Task: estimate the r²SCAN result for the recoil ejection of SiCl3 from the surface of Si(100)-(2×1), with one H on each dimer atom, then modified (added HCl: 3.4 per nm²) (kick along the outward normal to the group SiCl3 as a whole, which has 1 Si-Si bond to the surface and whose Si lies 1.19 Å below the highest atom, 1.18 nm² cell at 0 K).
Answer: length of its Si-Si bond to the surface (before the kick) 2.35 Å, mean Si-Cl bond length within the group (before the kick) 2.05 Å and pre-recoil total Bader charge of the fragment -0.33 e